{"formula": "Ni12P5", "sg": "I4/m", "xc": "r2SCAN", "total magnetic moment per atom [μB/atom]": 0.00}
{"formula": "PtIn16Sn15O56", "sg": "R-3m", "xc": "r2SCAN", "computed bandgap [eV]": 1.14}
{"formula": "LaPd3Be2", "sg": "P6/mmm", "xc": "r2SCAN", "compression modulus [GPa]": 130}
{"formula": "MgCo3", "sg": "Cmcm", "xc": "r2SCAN", "remark": "the magnetic order is undecided", "total magnetic moment per atom [μB/atom]": 0.00}